Simulation summary

Q: What does DFT (r2SCAN) give for InMgLa (P-62m)?
A: The E_f is -0.54 eV atom⁻¹.

Task: estimate the r²SCAN+rVV10 result for HgDy6Si2 (Immm).
Answer: E_f -0.61 eV atom⁻¹